DFT results

compound	symmetry	case	functional	remark	formation energy [eV]
Ga2Sc2SiO8	C2/m, No. 12	neutral V_O (next to 3 Ga and 1 Sc), 39-atom supercell, elemental reference states	DFT (PBEsol)	-	4.9
ThCr2Si2-type BaRu2As2	I4/mmm	neutral Ba interstitial, 25-atom cell, from the pure elements	DFT-LDA	doubtful: it includes the strain energy of another functional's geometry	2.6
ZrHf2C2N	P3m1, No. 156	neutral C_i, in-plane strain: +2.4% biaxial, plane: (0001), cell size: 24 atoms, μ_i = μ_i(pure element)	DFT (PBE)	-	4.1
Nb3TaN4	P-6m2, No. 187	neutral Ta_Nb (site 2 of 2), 32-atom supercell, elemental reference states	PET-OMAD-S (machine-learned potential)	-	0.1
Ti4C3N	R-3m, No. 166	neutral N_C (site 2 of 2), 32-atom supercell, elemental reference states	DFT (PBEsol)	doubtful: it includes the strain energy of another functional's geometry	-2.2
NaRbH2O2	Pm, No. 6	neutral V_O (6-fold site), 36-atom supercell, elemental reference states	DFT (PBEsol)	-	3.6
Cd4SSeTe2	R3m, No. 160	neutral S_Se, 32-atom supercell, elemental reference states	DFT (PBEsol)	-	0.0
Sn2GeSi	R3m, No. 160	neutral Sn_Ge, 28-atom supercell, elemental reference states	DFT (PBEsol)	doubtful: it includes the strain energy of another functional's geometry	0.0
TiZrSe2Te2	P2/m, No. 10	neutral V_Zr, 24-atom supercell, -0.8% in-plane biaxial strain, (001)-oriented in the ordered crystal's frame, pure-element reservoirs	MACE-MPA-0 (machine-learned potential)	doubtful: it includes the strain energy of another functional's geometry	4.3
GaAl3O6	R3	neutral O vacancy (site 1 of 2), 40-atom cell, from the pure elements	MACE-MPA-0 (machine-learned potential)	-	6.2
6H-SiC	-	neutral C_Si (site 3 of 3), C-rich limit, 48-atom supercell	DFT (PBEsol)	-	3.2
La2YLuO6	P3m1	neutral O vacancy (next to 3 La and 1 Y), 30-atom cell, from the pure elements	r2SCAN meta-GGA	doubtful: it includes the strain energy of another functional's geometry	7.0